SrGa2Br6 (R3), (0001) surface by HSE06, as a correction to r2SCAN+rVV10 => ionisation energy by HSE06 at the most stable face 7.27 eV, electron affinity by HSE06 3.15 eV
CuBeAl2GeAs3S2 (C222) by hybrid DFT (HSE06) => computed least direct gap 1.72 eV
RaSi2S5 (Fd-3m) by DFT (r2SCAN) => density 3.47 g/cm³, energy above competing phases -32 meV/atom, cohesive energy 4.46 eV/atom
monoclinic Sr₃La₃Zn₂RuO₁₂ (Cm) by r2SCAN (on a learned potential's structures, which DFT didn't relax again where its forces were small, with any size correction from that potential's own relaxations) (remark: here with no correction for the supercell's size) => migration barrier for O by vacancies in all three directions 1.90 eV
monoclinic K₂BeSiS₄ (P2/c) by DFT (r2SCAN) => volume 24 Å³/atom
Ir3Si4 (Pnma), (201) surface by DFT (r2SCAN) => work function 4.6 eV
LiMg14Ni4MoO20 (P21/m) by r2SCAN+U => volume 9 Å³/atom
cubic gold aluminum silicide Au₂Al₃Si (Pn3̄m) by DFT (r2SCAN) => shear modulus 44 GPa, Young's modulus 117 GPa
monoclinic cesium cadmium oxide Cs₂Cd₂O₃ (C2/m) by DFT (r2SCAN) => formation energy -1.2 eV/atom
orthorhombic Re-Ir compound ReIr₂ (Cmcm) by DFT (r2SCAN) => bulk modulus 396 GPa
orthorhombic rubidium palladium sulfide Rb₂Pd₂S₃ (Fmmm) by r2SCAN+rVV10 => net magnetic moment 0.0 μB/atom
orthorhombic iron cobalt boride Fe₂CoB (Pnma) by DFT (r2SCAN) => largest atomic moment 2.45 μB, magnetisation 1.87 T, size of the spin polarisation at Fermi level 47 %, lead of parallel spins over the best other order 146 meV per magnetic atom